Computed values

When ScVFe2 (P4/mmm) is calculated with r2SCAN meta-GGA, the net magnetic moment μ is 0.5 μB/atom.
We ran r²SCAN+U on LiTi2O4 (C2/m) and found that its net magnetic moment μ is 0.0 μB/atom.